First-principles data

[HSE06@PBE] SrMgAlTaO6 (F-43m): calculated band-gap energy = 3.49 eV
[DFT (PBEsol)] GaVC2 (P63mc) (remark: without LO-TO splitting): ω_max(Γ) = 834 cm-1
[HSE06@PBE] Cs2Te3 (Cc), neutral Te vacancy (5-fold site), 30-atom cell: calculated widest DOS gap near the Fermi level EF = 1.010 eV, calculated HOMO-LUMO energy gap ΔEHL = 1.010 eV
[DFT-LDA] TiNiAl4 (Amm2), (010) surface, 7.8 Å film: work function Φ = 4.15 eV